Relaxed structures from a DFT study of interstitial H near the interface of HfO2 on GaN(0001)

They can include metastable forms and reference structures, such as a clean host or a free molecule. Learned potentials proposed many of the starting structures, and made any amorphous part.

A periodic cell (Ga75H5Hf36N75O73, charge +1), relaxed in r2SCAN:
264
Lattice="11.4785 0 0 -0.4415 11.47 0 0.3635 -0.1144 23.3649" pbc="T T T"
N 6.723 0.443 0.062
N 0.601 1.668 0.119
N 8.918 2.635 0.055
N 5.764 3.432 0.063
N 10.953 4.747 0.149
N 4.873 6.423 0.147
N 10.261 7.898 0.092
N 1.002 10.288 0.096
N 2.559 4.021 0.166
N 1.842 7.062 0.188
N 7.012 8.659 0.201
N 4.16 9.372 0.204
N 3.661 1.02 0.321
N 8.006 5.666 0.257
N 9.338 10.967 0.3
Ga 4.361 4.609 0.747
Ga 0.557 8.464 0.715
Ga 8.83 9.11 0.714
Ga 8.484 0.877 0.779
Ga 5.393 1.665 0.836
Ga 10.7 2.946 0.797
Ga 7.536 3.821 0.779
Ga 1.239 5.3 0.832
Ga 9.826 6.137 0.829
Ga 5.848 10.104 0.837
Ga 2.802 10.633 0.755
Ga 2.259 2.243 0.921
Ga 3.546 7.641 0.932
Ga -0.327 11.447 0.943
Ga 6.637 6.886 0.954
N 8.471 0.785 2.739
N 7.574 3.839 2.748
N 4.445 4.6 2.734
N 0.514 8.422 2.711
N 8.889 9.162 2.712
N 2.736 10.695 2.743
N 5.381 1.564 2.774
N 2.272 2.278 2.841
N 10.676 3.023 2.773
N 1.349 5.344 2.785
N 9.775 6.126 2.78
N 3.579 7.648 2.845
N 5.829 9.997 2.787
N -0.369 11.451 2.844
N 6.668 6.88 2.852
Ga 6.714 0.296 3.415
Ga 3.619 1.001 3.405
Ga 8.902 2.557 3.405
Ga 5.798 3.354 3.393
Ga 2.695 4.085 3.412
Ga 11.076 4.82 3.418
Ga 8.021 5.609 3.433
Ga 4.894 6.358 3.441
Ga 1.792 7.132 3.414
Ga 10.225 7.919 3.384
Ga 7.139 8.691 3.409
Ga 4.061 9.447 3.409
Ga 0.982 10.173 3.413
Ga 9.319 10.937 3.396
Ga 0.501 1.773 3.461
N 5.812 3.321 5.346
N 6.71 0.252 5.359
N 3.611 1.002 5.354
N 0.5 1.775 5.399
N 8.906 2.54 5.368
N 2.71 4.078 5.368
N 11.091 4.829 5.381
N 8.017 5.605 5.383
N 4.919 6.367 5.383
N 1.815 7.126 5.373
N 10.219 7.898 5.354
N 7.14 8.661 5.366
N 4.054 9.42 5.363
N 0.957 10.175 5.37
N 9.334 10.939 5.354
Ga 11.54 -0.021 5.995
Ga 8.471 0.749 6.004
Ga 5.383 1.522 5.965
Ga 2.281 2.279 5.977
Ga 10.662 3.053 6.037
Ga 7.582 3.816 5.996
Ga 4.482 4.583 5.99
Ga 1.377 5.342 6.011
Ga 9.783 6.119 6.017
Ga 6.687 6.884 6.012
Ga 3.587 7.64 5.999
Ga 0.495 8.396 6.016
Ga 8.899 9.164 6.021
Ga 5.818 9.933 5.996
Ga 2.727 10.687 5.989
N 5.397 1.495 7.905
N 2.287 2.269 7.924
N 7.597 3.801 7.949
N 4.499 4.573 7.933
N 5.814 9.911 7.947
N 2.724 10.674 7.936
N 11.541 -0.014 7.951
N 8.478 0.726 7.96
N 10.677 3.05 8.013
N 1.384 5.332 7.981
N 9.78 6.106 7.983
N 6.686 6.875 7.976
N 3.586 7.626 7.962
N 0.486 8.382 7.976
N 8.899 9.159 7.985
Ga 3.63 0.999 8.519
Ga 5.818 3.277 8.527
Ga 2.738 4.049 8.539
Ga 6.705 0.215 8.575
Ga 0.541 1.752 8.593
Ga 8.899 2.503 8.585
Ga 11.097 4.851 8.644
Ga 8.01 5.594 8.595
Ga 4.914 6.355 8.593
Ga 1.823 7.122 8.601
Ga 7.134 8.661 8.638
Ga 4.054 9.408 8.583
Ga 0.947 10.18 8.552
Ga 9.358 10.93 8.64
Ga 10.197 7.882 8.656
N 3.66 0.992 10.442
N 6.718 0.188 10.524
N 5.828 3.249 10.453
N 2.78 4.028 10.477
N 4.043 9.402 10.542
N 0.946 10.18 10.487
N 0.578 1.756 10.577
N 8.903 2.471 10.562
N 7.987 5.575 10.552
N 4.888 6.347 10.564
N 1.803 7.108 10.587
N 10.185 7.871 10.627
N 7.124 8.665 10.597
N 9.383 10.927 10.613
N 11.107 4.856 10.666
Ga 5.413 1.483 11.128
Ga 2.394 2.255 11.106
Ga 10.683 3.024 11.071
Ga 7.558 3.768 11.064
Ga 4.543 4.52 11.118
Ga 1.479 5.267 11.121
Ga 0.474 8.436 11.118
Ga 2.718 10.703 11.051
Ga 11.593 -0.041 11.232
Ga 8.448 0.662 11.181
Ga 6.674 6.881 11.153
Ga 3.57 7.645 11.175
Ga 9.698 6.112 11.332
Ga 5.779 9.929 11.255
Ga 8.88 9.155 11.358
O 2.547 10.973 12.844
O 5.426 1.263 12.929
O 10.614 2.795 12.93
O 7.538 3.632 12.935
O 4.857 4.213 12.947
O 2.107 5.25 12.927
H 8.831 9.26 12.911
O 2.572 2.335 12.992
O 6.412 6.852 13.002
O 0.64 8.602 12.995
O 0.382 0.019 13.103
O 8.299 0.596 13.131
O 9.213 6.216 13.118
O 3.387 7.837 13.071
O 5.658 9.907 13.126
Hf 0.726 1.866 13.926
Hf 8.861 2.433 13.92
Hf 1.539 7.011 13.876
Hf 3.988 0.767 14.105
Hf 6.489 5.066 14.096
Hf 5.108 7.963 14.187
Hf 3.365 4.311 14.31
Hf 1.273 10.157 14.322
O 11.437 5.941 14.649
O 4.73 5.99 14.639
Hf 6.87 10.949 14.585
O 6.795 8.91 14.957
O 1.975 0.796 15.129
O 1.497 3.39 15.069
O 8.925 4.095 15.077
Hf 9.44 6.144 15.05
O 3.148 10.391 15.137
O 10.494 1.686 15.265
O 4.068 2.478 15.412
O 2.418 5.869 15.411
O 5.64 0.352 15.524
O 1.464 8.25 15.468
O 7.851 1.778 15.675
O 7.448 6.357 15.68
O 6.058 4.075 15.798
O -0.116 10.17 15.778
O 8.517 10.597 15.837
O 4.294 8.299 16.138
Hf 0.698 4.877 16.257
O 9.709 7.882 16.293
Hf 10.575 0.072 16.606
Hf 6.018 2.185 16.715
Hf 7.756 8.646 16.67
Hf 4.232 10.306 16.84
Hf 2.637 2.065 16.897
Hf 9.196 3.062 16.935
O 10.07 5.165 16.885
H 0.284 2.362 17.032
Hf 2.958 7.053 17.019
O 6.262 10.096 17.109
O 11.324 3.277 17.249
Hf 0.044 8.585 17.172
O 2.395 4.144 17.262
O 4.527 5.729 17.313
O 0.883 1.215 17.508
Hf 6.544 5.448 17.466
O 0.751 6.517 17.454
O 3.568 0.405 17.702
O 7.444 3.464 17.714
O 2.084 8.853 17.873
O 9.771 1.376 18.011
O 6.702 7.49 17.997
O 10.654 10.213 18.145
O 4.34 2.699 18.156
O 6.158 0.87 18.338
O 8.221 9.478 18.641
O 8.395 5.917 18.717
Hf 10.345 5.794 18.805
Hf 3.668 4.592 18.851
O 4.457 9.823 18.857
O 2.975 6.598 19.095
O 10.69 7.757 19.102
Hf 6.433 10.517 19.136
Hf 11.512 2.288 19.229
O 5.738 4.808 19.283
O 1.875 3.147 19.463
O 10.163 3.843 19.472
Hf 4.378 0.99 19.654
Hf 2.884 8.867 19.727
Hf 7.814 7.572 19.804
Hf 9.693 10.437 19.904
O 11.491 0.548 20.238
O 8.424 0.132 20.392
O 2.472 10.694 20.398
O 6.447 8.944 20.502
O 5.794 -0.01 20.748
O 5.56 2.42 20.72
O 1.429 7.941 20.922
O 3.8 4.633 20.998
O 9.948 5.985 20.981
O 9.083 8.704 20.951
O 1.196 5.211 21.114
O 4.048 7.867 21.079
O 2.881 1.548 21.16
O 7.935 3.431 21.2
Hf 6.082 4.346 21.18
O 6.829 6.422 21.203
O 11.188 9.87 21.227
O 11.472 2.808 21.297
Hf 10.905 7.828 21.306
Hf 7.16 1.303 21.471
Hf 2.662 6.412 21.517
Hf 1.494 -0.077 21.582
Hf 1.954 3.357 21.572
Hf 9.932 4.007 21.613
Hf 5.747 8.037 22.12
H 8.238 5.797 22.636
H 3.98 1.022 22.671
H 9.782 10.858 22.651

A periodic cell (Ga75H5Hf36N75O73, net moment 1 μB), relaxed in r2SCAN:
264
Lattice="11.4785 0 0 -0.4415 11.47 0 0.3635 -0.1144 23.3649" pbc="T T T"
N 6.713 0.417 0.072
N 8.94 2.597 0.062
N 5.767 3.375 0.064
N 2.556 3.971 0.108
N 10.97 4.72 0.131
N 4.884 6.372 0.098
N 1.826 7.018 0.134
N 10.247 7.866 0.082
N 0.992 10.246 0.098
N 0.57 1.586 0.159
N 6.996 8.629 0.188
N 4.158 9.337 0.195
N 8.007 5.628 0.252
N 9.324 10.923 0.312
N 3.665 0.97 0.36
Ga 4.361 4.562 0.725
Ga 0.549 8.425 0.703
Ga 8.812 9.073 0.718
Ga 8.477 0.841 0.78
Ga 10.726 2.905 0.81
Ga 7.537 3.782 0.778
Ga 1.25 5.256 0.804
Ga 9.83 6.103 0.822
Ga 5.836 10.072 0.835
Ga 2.795 10.587 0.765
Ga 5.388 1.622 0.87
Ga 2.242 2.192 0.897
Ga 6.63 6.853 0.937
Ga 3.546 7.597 0.889
Ga -0.343 11.385 0.978
N 8.465 0.758 2.743
N 7.571 3.81 2.744
N 4.439 4.569 2.715
N 0.509 8.388 2.699
N 8.879 9.131 2.713
N 5.377 1.536 2.798
N 2.265 2.251 2.826
N 10.674 2.997 2.777
N 1.352 5.312 2.759
N 9.773 6.097 2.771
N 6.661 6.85 2.838
N 3.574 7.615 2.811
N 5.822 9.97 2.787
N 2.726 10.661 2.752
N -0.378 11.411 2.872
Ga 6.71 0.267 3.426
Ga 3.607 0.973 3.407
Ga 8.899 2.53 3.408
Ga 5.794 3.33 3.397
Ga 2.692 4.053 3.405
Ga 11.079 4.795 3.412
Ga 8.017 5.582 3.427
Ga 4.886 6.328 3.429
Ga 1.792 7.1 3.4
Ga 10.22 7.89 3.38
Ga 7.128 8.661 3.408
Ga 4.055 9.413 3.405
Ga 0.978 10.135 3.424
Ga 9.305 10.907 3.409
Ga 0.5 1.743 3.463
N 6.703 0.234 5.369
N 3.602 0.984 5.358
N 0.497 1.755 5.402
N 8.899 2.521 5.372
N 5.806 3.304 5.351
N 2.705 4.057 5.363
N 11.089 4.811 5.374
N 8.012 5.586 5.378
N 4.911 6.347 5.375
N 1.812 7.107 5.363
N 10.214 7.881 5.35
N 7.131 8.643 5.364
N 4.047 9.4 5.362
N 0.952 10.154 5.378
N 9.324 10.921 5.365
Ga 8.462 0.733 6.016
Ga 5.372 1.505 5.972
Ga 2.275 2.262 5.986
Ga 10.658 3.035 6.035
Ga 7.575 3.799 5.999
Ga 4.474 4.565 5.992
Ga 1.375 5.326 6.008
Ga 9.779 6.101 6.01
Ga 6.681 6.865 6.008
Ga 3.582 7.623 5.998
Ga 0.491 8.377 6.017
Ga 8.891 9.144 6.022
Ga 5.81 9.915 6.001
Ga 2.72 10.67 5.997
Ga 11.092 11.431 6.001
N 5.383 1.488 7.917
N 2.277 2.262 7.936
N 4.488 4.563 7.939
N 2.714 10.675 7.947
N 11.534 -0.02 7.959
N 8.465 0.72 7.975
N 10.67 3.04 8.012
N 7.586 3.794 7.957
N 1.38 5.329 7.979
N 9.776 6.1 7.978
N 6.68 6.869 7.974
N 3.583 7.623 7.967
N 0.484 8.379 7.98
N 8.89 9.151 7.985
N 5.807 9.909 7.954
Ga 3.618 0.997 8.544
Ga 5.807 3.267 8.537
Ga 2.726 4.043 8.546
Ga 6.691 0.212 8.591
Ga 0.53 1.746 8.604
Ga 8.894 2.499 8.59
Ga 11.092 4.842 8.638
Ga 8.007 5.59 8.589
Ga 4.911 6.346 8.588
Ga 1.819 7.118 8.601
Ga 10.193 7.878 8.648
Ga 7.126 8.657 8.64
Ga 4.046 9.412 8.587
Ga 0.939 10.177 8.566
Ga 9.35 10.921 8.642
N 6.699 0.197 10.547
N 3.643 1.004 10.476
N 5.816 3.245 10.47
N 2.761 4.031 10.491
N 0.933 10.19 10.507
N 0.561 1.757 10.597
N 8.896 2.474 10.575
N 7.99 5.581 10.55
N 4.892 6.342 10.567
N 1.811 7.119 10.601
N 10.181 7.879 10.617
N 7.114 8.671 10.603
N 4.035 9.427 10.55
N 9.372 10.925 10.614
N 11.103 4.856 10.661
Ga 2.368 2.264 11.134
Ga 10.673 3.03 11.084
Ga 7.551 3.777 11.051
Ga 4.523 4.516 11.116
Ga 1.465 5.281 11.124
Ga 6.677 6.882 11.146
Ga 3.59 7.66 11.139
Ga 0.465 8.438 11.122
Ga 2.7 10.715 11.087
Ga 8.441 0.663 11.175
Ga 5.396 1.485 11.175
Ga 11.571 -0.034 11.251
Ga 9.709 6.122 11.31
Ga 5.772 9.936 11.275
Ga 8.875 9.155 11.357
O 7.494 3.657 12.927
H 8.85 9.24 12.911
O 2.48 11.023 12.876
O 5.368 1.252 12.985
O 2.504 2.376 13.043
O 10.599 2.877 12.964
O 4.78 4.178 12.953
O 2.043 5.251 12.954
O 6.438 6.859 13.002
O 0.653 8.623 13
O 0.3 0.067 13.14
O 8.31 0.605 13.114
O 9.291 6.21 13.111
O 3.447 7.896 13.054
O 5.643 9.908 13.149
H 11.31 5.209 13.806
Hf 1.722 7.109 13.822
Hf 8.802 2.467 13.911
Hf 0.68 1.911 13.977
Hf 6.386 5.045 14.079
Hf 3.904 0.81 14.171
Hf 5.206 8.025 14.19
Hf 3.317 4.304 14.348
Hf 1.191 10.198 14.343
O 11.428 5.829 14.544
O 4.662 6.019 14.59
Hf 6.871 11.088 14.634
O 6.847 8.995 14.988
O 8.92 4.101 15.078
Hf 9.315 6.203 15.057
O 1.843 0.811 15.184
O 1.438 3.417 15.175
O 3.037 10.441 15.189
O 10.443 1.838 15.373
O 2.382 5.894 15.418
O 7.726 1.701 15.521
O 3.948 2.512 15.469
O 1.409 8.237 15.451
O 5.544 0.369 15.559
O 7.374 6.3 15.568
O 6 4.075 15.79
O 11.309 10.146 15.817
O 8.536 10.739 15.886
O 4.292 8.363 16.093
O 9.681 7.929 16.219
Hf 0.707 4.907 16.373
Hf 10.707 0.18 16.682
Hf 5.989 2.201 16.717
Hf 7.835 8.875 16.692
O 10.014 5.278 16.829
Hf 9.346 3.126 16.922
Hf 4.171 10.363 16.861
Hf 2.976 7.109 16.989
Hf 2.513 2.165 17.063
O 6.221 10.159 17.137
Hf -0.004 8.582 17.199
O 4.622 5.828 17.299
O 2.408 4.31 17.362
Hf 6.637 5.441 17.44
O 0.739 6.595 17.463
O 0.826 1.19 17.578
O 7.517 3.441 17.598
O 11.357 3.591 17.634
O 3.539 0.492 17.726
O 2.063 8.904 17.837
O 6.888 7.494 17.899
O 9.777 1.425 18.044
O 4.407 2.812 18.114
O 10.622 10.198 18.203
O 6.114 0.914 18.359
O 8.187 9.578 18.677
Hf 3.797 4.711 18.821
O 8.406 5.791 18.794
O 4.422 9.813 18.849
Hf 10.365 5.611 18.869
O 3.05 6.706 19.046
O 10.472 7.642 19.087
Hf 11.508 2.254 19.222
Hf 6.367 10.564 19.174
O 2.104 2.724 19.332
O 5.835 4.847 19.26
O 10.033 3.707 19.64
Hf 4.312 1.134 19.651
Hf 7.883 7.573 19.728
Hf 2.844 8.908 19.711
Hf 9.638 10.475 19.962
O 11.389 0.56 20.335
O 8.349 0.161 20.439
O 6.428 8.908 20.441
O 2.353 10.708 20.358
O 5.699 0.046 20.75
O 5.525 2.498 20.701
O 1.351 5.115 20.733
O 1.351 7.884 20.841
O 3.882 4.689 20.963
O 10.036 5.902 21.046
O 9.039 8.723 20.98
O 3.994 7.9 21.105
Hf 6.128 4.403 21.192
O 6.881 6.445 21.17
O 11.166 9.85 21.232
O 2.942 1.483 21.326
O 11.64 2.859 21.293
O 7.906 3.415 21.264
Hf 10.842 7.82 21.298
Hf 2.629 6.428 21.444
Hf 7.084 1.337 21.503
Hf 2.108 3.338 21.461
Hf 1.444 -0.075 21.626
Hf 9.96 3.922 21.683
Hf 5.761 8.021 22.076
H 8.263 5.759 22.628
H 3.985 0.958 22.707
H 9.786 10.819 22.666

A periodic cell (Ga75H5Hf36N75O73, net moment 1 μB), relaxed in r2SCAN:
264
Lattice="11.4785 0 0 -0.4415 11.47 0 0.3635 -0.1144 23.3649" pbc="T T T"
N 6.72 0.419 0.08
N 8.952 2.601 0.079
N 5.779 3.371 0.08
N 2.569 3.974 0.109
N 10.982 4.725 0.147
N 4.896 6.377 0.109
N 1.837 7.025 0.128
N 10.252 7.873 0.091
N 0.998 10.252 0.106
N 0.57 1.585 0.181
N 7.001 8.634 0.201
N 4.167 9.344 0.208
N 8.014 5.635 0.265
N 9.33 10.925 0.323
N 3.671 0.974 0.367
Ga 4.373 4.566 0.717
Ga 0.558 8.428 0.695
Ga 8.818 9.076 0.717
Ga 8.485 0.844 0.78
Ga 10.736 2.91 0.816
Ga 7.547 3.786 0.778
Ga 1.265 5.263 0.794
Ga 9.839 6.11 0.823
Ga 5.841 10.076 0.838
Ga 2.8 10.592 0.762
Ga 5.395 1.623 0.872
Ga 2.247 2.199 0.891
Ga 6.632 6.858 0.937
Ga 3.557 7.603 0.879
Ga -0.335 11.382 0.984
N 8.471 0.761 2.748
N 4.445 4.573 2.717
N 0.515 8.391 2.702
N 8.884 9.134 2.719
N 5.382 1.539 2.804
N 2.27 2.256 2.828
N 10.68 3.002 2.786
N 7.578 3.814 2.752
N 1.36 5.317 2.759
N 9.779 6.101 2.777
N 6.667 6.854 2.843
N 3.579 7.618 2.81
N 5.828 9.974 2.794
N 2.731 10.665 2.756
N -0.373 11.412 2.882
Ga 6.715 0.271 3.426
Ga 3.61 0.976 3.404
Ga 8.904 2.534 3.406
Ga 5.798 3.334 3.392
Ga 2.698 4.058 3.4
Ga 11.087 4.801 3.408
Ga 8.022 5.588 3.425
Ga 4.889 6.333 3.424
Ga 1.799 7.104 3.396
Ga 10.227 7.894 3.379
Ga 7.133 8.664 3.407
Ga 4.059 9.416 3.4
Ga 0.984 10.136 3.423
Ga 9.31 10.91 3.408
Ga 0.506 1.746 3.46
N 5.807 3.31 5.348
N 6.705 0.237 5.369
N 3.603 0.988 5.356
N 0.5 1.76 5.401
N 8.902 2.526 5.372
N 2.707 4.064 5.362
N 11.093 4.817 5.374
N 8.015 5.592 5.378
N 4.912 6.353 5.372
N 1.815 7.111 5.362
N 10.219 7.885 5.353
N 7.134 8.647 5.365
N 4.049 9.403 5.36
N 0.956 10.156 5.379
N 9.327 10.924 5.365
Ga 8.465 0.736 6.012
Ga 5.374 1.51 5.966
Ga 2.278 2.268 5.982
Ga 10.662 3.041 6.031
Ga 7.577 3.804 5.993
Ga 4.476 4.572 5.989
Ga 1.378 5.331 6.008
Ga 9.783 6.105 6.01
Ga 6.68 6.87 6.005
Ga 3.583 7.627 5.998
Ga 0.496 8.379 6.018
Ga 8.894 9.148 6.021
Ga 5.811 9.918 5.998
Ga 2.724 10.673 5.995
Ga 11.096 11.435 5.995
N 5.384 1.493 7.907
N 2.28 2.27 7.929
N 7.585 3.798 7.947
N 4.488 4.571 7.933
N 5.804 9.909 7.949
N 2.718 10.677 7.944
N 11.537 -0.017 7.95
N 8.468 0.721 7.967
N 10.672 3.047 8.006
N 1.38 5.333 7.978
N 9.777 6.102 7.976
N 6.676 6.874 7.968
N 3.578 7.625 7.962
N 0.486 8.381 7.98
N 8.894 9.153 7.981
Ga 3.62 1.001 8.538
Ga 5.805 3.273 8.53
Ga 2.728 4.048 8.55
Ga 6.69 0.215 8.582
Ga 0.533 1.75 8.595
Ga 8.893 2.503 8.58
Ga 11.095 4.847 8.642
Ga 8.002 5.595 8.582
Ga 4.906 6.355 8.594
Ga 1.819 7.12 8.612
Ga 7.127 8.662 8.636
Ga 4.045 9.409 8.593
Ga 0.941 10.183 8.565
Ga 9.356 10.925 8.639
Ga 10.195 7.88 8.65
N 6.696 0.201 10.528
N 3.643 1.009 10.463
N 5.81 3.252 10.455
N 2.763 4.038 10.488
N 7.978 5.586 10.533
N 4.03 9.418 10.549
N 0.934 10.2 10.501
N 0.564 1.766 10.571
N 8.892 2.48 10.552
N 4.88 6.355 10.562
N 1.798 7.117 10.6
N 10.184 7.878 10.613
N 7.116 8.678 10.591
N 9.38 10.93 10.605
N 11.102 4.857 10.658
Ga 7.545 3.782 11.042
Ga 2.368 2.267 11.131
Ga 10.671 3.027 11.076
Ga 4.527 4.528 11.122
Ga 1.467 5.278 11.149
Ga 6.668 6.893 11.146
Ga 0.466 8.452 11.124
Ga 2.706 10.718 11.084
Ga 8.44 0.664 11.155
Ga 5.396 1.492 11.164
Ga 3.57 7.658 11.188
Ga 11.579 -0.018 11.259
Ga 9.697 6.117 11.307
Ga 5.769 9.94 11.27
Ga 8.877 9.158 11.353
O 10.583 2.794 12.929
O 7.498 3.657 12.907
O 4.816 4.225 12.945
H 8.856 9.246 12.904
O 2.503 11.032 12.865
O 5.377 1.274 12.968
O 2.501 2.394 13.024
O 2.058 5.266 12.961
O 6.412 6.896 12.988
O 0.632 8.648 12.995
O 0.332 0.101 13.13
O 8.302 0.594 13.079
O 9.227 6.226 13.078
O 3.405 7.877 13.074
O 5.637 9.926 13.129
Hf 8.786 2.441 13.882
Hf 1.558 7.072 13.884
Hf 0.699 1.944 13.996
Hf 6.468 5.099 14.087
Hf 3.922 0.826 14.169
Hf 5.145 8.033 14.191
Hf 3.371 4.355 14.348
Hf 1.227 10.211 14.344
O 4.714 6.031 14.616
Hf 6.864 11.084 14.618
O 11.433 6.088 14.687
O 8.883 4.121 15.031
Hf 9.418 6.24 15.02
O 6.812 9.014 14.98
H 10.732 3.983 15.061
O 1.882 0.811 15.151
O 1.543 3.394 15.232
O 3.083 10.451 15.167
O 10.427 1.812 15.355
O 2.417 5.92 15.421
O 7.72 1.701 15.483
O 4.007 2.533 15.456
O 1.465 8.3 15.477
O 5.56 0.378 15.552
O 7.422 6.343 15.573
O 6.038 4.104 15.777
O 11.326 10.178 15.809
O 8.531 10.742 15.877
O 4.291 8.376 16.117
O 9.683 7.978 16.223
Hf 0.682 4.958 16.296
Hf 10.695 0.182 16.685
Hf 6.008 2.224 16.695
Hf 7.822 8.862 16.668
Hf 9.386 3.164 16.892
O 9.931 5.304 16.854
Hf 4.182 10.387 16.863
Hf 2.532 2.233 17.038
Hf 2.975 7.127 17.006
O 6.226 10.168 17.145
Hf -0.002 8.599 17.184
O 4.656 5.862 17.309
O 2.418 4.365 17.371
Hf 6.685 5.464 17.425
O 0.828 1.259 17.529
O 0.713 6.607 17.494
O 7.555 3.45 17.57
O 3.546 0.52 17.707
O 11.358 3.689 17.67
O 6.906 7.507 17.913
O 2.06 8.916 17.861
O 9.801 1.468 18.038
O 4.429 2.839 18.097
O 10.645 10.219 18.206
O 6.119 0.932 18.35
O 8.206 9.594 18.668
Hf 3.825 4.739 18.799
O 8.415 5.791 18.835
Hf 10.395 5.608 18.86
O 4.425 9.847 18.858
O 3.069 6.732 19.069
O 10.421 7.651 19.113
Hf 11.527 2.28 19.203
O 5.87 4.85 19.247
Hf 6.381 10.58 19.168
O 2.144 2.721 19.326
Hf 4.318 1.157 19.622
O 10.051 3.715 19.666
Hf 7.929 7.591 19.714
Hf 2.851 8.941 19.717
Hf 9.645 10.493 19.961
O 11.4 0.583 20.319
O 8.359 0.183 20.436
O 6.448 8.928 20.438
O 2.341 10.735 20.352
O 5.706 0.069 20.744
O 5.535 2.518 20.695
O 1.359 5.127 20.717
O 1.347 7.906 20.838
O 3.901 4.717 20.956
O 9.041 8.758 21.005
O 10.063 5.907 21.074
O 4.001 7.932 21.122
Hf 6.151 4.422 21.161
O 6.896 6.467 21.174
O 11.169 9.876 21.243
O 2.957 1.494 21.341
O 11.681 2.869 21.299
O 7.922 3.425 21.279
Hf 10.84 7.838 21.294
Hf 2.145 3.355 21.432
Hf 2.632 6.447 21.414
Hf 7.085 1.35 21.5
Hf 1.441 -0.043 21.621
Hf 9.985 3.932 21.684
Hf 5.783 8.03 22.054
H 8.274 5.759 22.639
H 3.989 0.964 22.713
H 9.799 10.813 22.677
